DFT results

NaTmMo2O8 in P4/nnc was studied in DFT-r2SCAN, where its formation energy from the elements equals -2.61 eV atom⁻¹.

Within DFT-r2SCAN, CeTc4P2 in P42/mnm is found to have a formation energy from the elements of -0.76 eV atom⁻¹.

Within DFT-r2SCAN, Ti2CrRh in P4/mmm (no spin) is found to have a formation energy from the elements of -0.43 eV atom⁻¹.

Within r2SCAN+rVV10, FeCo5 in P-3m1 is found to have a formation energy from the elements of -0.06 eV atom⁻¹.

Mg36MoIr17 in P4/mmm (no spin) was studied in DFT-r2SCAN, where its formation energy from the elements equals -0.29 eV atom⁻¹.

Zr4BN2 in Cmcm was studied in DFT-r2SCAN, where its formation energy from the elements equals -1.34 eV atom⁻¹.

ZnSiAsP in Cc (no spin) was studied in DFT-r2SCAN, where its formation energy from the elements equals -0.34 eV atom⁻¹.

Within DFT-r2SCAN, TaFePd6 in P4/mmm is found to have a formation energy from the elements of -0.32 eV atom⁻¹.

Within DFT-r2SCAN, rock-salt GaTe in Fm-3m is found to have a formation energy from the elements of -0.22 eV atom⁻¹. In experiments on GaTe (C2/m), the formation enthalpy is -78.8 kJ/mol (298 K, calorimetry).

MgAuSb in F-43m was studied in DFT-r2SCAN, where its formation energy from the elements equals -0.48 eV atom⁻¹.

Within DFT-r2SCAN, Eu3CdO in Pm-3m is found to have a formation energy from the elements of -1.38 eV atom⁻¹.

Within DFT-r2SCAN, barium metavanadate in C222 is found to have a formation energy from the elements of -2.84 eV atom⁻¹. Experimentally, it has a formation enthalpy of -2282 kJ/mol (298 K).